formula & system & functional & remark & gallium-71 quadrupolar coupling C_Q [MHz] \\
\hline
amorphous Ga-Zn oxide (Ga:Zn = 2:1) & Ga atom (bonded to 3 O and 1 H; to 4 O without the defect; 1.69 Å from the defect) at interstitial H (charge -1; as H on metal; nearest metals Zn at 1.7 Å, Ga at 1.7 Å, Ga at 3.2 Å, Ga at 3.3 Å and Ga at 3.4 Å) & LAK on r²SCAN geometries & such values missed their lab check; a learned potential made the glass; usually not the lowest form at this charge; includes a lasting rearrangement of the glass & 24.5 \\
amorphous Ga2O3 & Ga atom (bonded to 5 O; 3.50 Å from the defect) at interstitial H (charge -1; as H on metal; nearest metals Ga at 1.6 Å, Ga at 2.8 Å, Ga at 2.9 Å, Ga at 3.0 Å and Ga at 3.2 Å) & LAK on r²SCAN geometries & such values missed their lab check; a learned potential made the glass; usually not the lowest form at this charge & 12.6 \\